Q: What does RPBE on r²SCAN geometries give for the recoil ejection of HfF from the surface of fluorinated (-111) facet of m-HfO2 carrying 18.3 F per nm² (outward normal kick, whole HfF moiety with shared ligands, anchored by 3 Hf-O, 3 Hf-F and 1 F-Hf bonds, Hf 2.23 Å below the highest atom, 1.31 nm² cell, 0 K) (remark: not checked against measurements)?
A: The frozen-atom removal energy (to take neutral HfF far away with every atom frozen) is 16.54 eV.

Q: What does r²SCAN+rVV10 on r²SCAN geometries give for the recoil ejection of H from the surface of clean Si(100)-p(2×2) buckled-dimer surface after addition of 1.7 H atoms per nm² (outermost H atom with 1 H-Si bond to the surface, recoil along the outward surface normal, 1.18 nm² cell, 0 K) (remark: the same calculation in r2SCAN missed its lab check on differences between elements' cohesive energies)?
A: The frozen-atom removal energy (to take neutral H far away with every atom frozen) is 3.50 eV.

Task: estimate the RPBE on r²SCAN geometries result for the recoil ejection of F from the surface of OH-bearing amorphous InGaZnO4 in reconstructed form, with HF added at 5.2 per nm² (momentum imparted along the outward normal to F lying 0.69 Å below the uppermost atom and held to the surface by 1 F-Zn bond, 1.16 nm² surface cell at 0 K) (remark: not checked against measurements; a learned potential made the glass).
Answer: frozen-atom removal energy (to take neutral F far away with every atom frozen) 5.46 eV

Q: What does PBEsol on r²SCAN geometries give for the recoil ejection of O from the surface of clean Al(111) + 4.8 O/nm² (O knocked outward at 0° to the surface normal, starting 0.01 Å below the highest atom, 3 O-Al bonds to the substrate, 0.83 nm² supercell at 0 K) (remark: the same calculation in r2SCAN missed its lab check on differences between elements' cohesive energies; may be of another electronic state than r2SCAN's)?
A: The frozen-atom removal energy (to take neutral O far away with every atom frozen) is 8.15 eV.